Computed values

[r2SCAN] Zn₄S₂SeTe in Pm, -2.4% (001) biaxial strain: theoretical VBM–CBM gap = 1.10 eV